compound; symmetry; system; method; result
PdSeO3; P21/m, No. 11; under biaxial strain of -2.4% in the (001) plane; PBEsol+DMFT; "largest long-lived d-shell local moment in the paramagnetic state 0.024 Bohr magnetons; highest instantaneous on-site magnetic moment of the d electrons 0.789 Bohr magnetons"
BiAlTe3 (bismuth aluminum telluride); P21/m, No. 11; -; MVS; orientationally averaged effective hole mass (harmonic average) 0.302 m0
NbIr intermetallic; P4/mmm, No. 123; -; PET-OMAD-S (machine-learned potential); lowest optical phonon frequency at Γ (imaginary shown as negative) 149.3 1/cm
In2BSb3; P3m1, No. 156; -; SG4; lowest optical phonon frequency at Γ (imaginary shown as negative) 19.17 1/cm
PbCd2ZnSe4 (lead cadmium zinc selenide); Pm, No. 6; under biaxial strain of +2.4% in the (001) plane; HSE06 hybrid DFT; "maximum distance from Zn to its first-shell neighbors 2.605 angstrom; lattice strain perpendicular to the (001) planes -1.665 %"
CdGa2O4; P-42m; -1.2% biaxial strain in the (001) plane; r²SCAN+D4; "lowest optical phonon frequency at Γ (imaginary shown as negative) 83.38 1/cm; mean electronic dielectric constant ε_∞ 3.572; polarization-averaged long-wavelength refractive index 1.890; birefringence Δn (n_e − n_o) 0.001"
LaPd2Ga intermetallic; P63/mmc, No. 194; -; r²SCAN+D3(BJ)-ATM; density of states within about 0.2 eV of the Fermi energy 0.493 states/eV per atom
ZrNi6Si4 (zirconium nickel silicide); P-6m2, No. 187; -; r2SCAN meta-GGA; average volume per atom 12 A^3/atom
CrAg5 intermetallic; Cmmm, No. 65; -; MS0; magnetic moment per atom 0.0 μB per atom
CsInBr2 (cesium indium bromide); R-3m, No. 166; under biaxial strain of +2.25% in the (0001) plane; DFT (PBEsol); "lowest optical phonon frequency at Γ (imaginary shown as negative) 29.43 1/cm; mean electronic dielectric constant ε_∞ 3.786; polarization-averaged long-wavelength refractive index 1.946; birefringence Δn (n_e − n_o) -0.127"
Na3InI2Cl4; P-1, No. 2; under biaxial strain of +3% in the (001) plane; DFT (PBEsol); calculated smallest valence-to-conduction band gap at the same k-point 2.026 eV
BeZnTe2 (beryllium zinc telluride); R3m, No. 160; -; DD-RSH-CAM; calculated electronic band gap 2.8 eV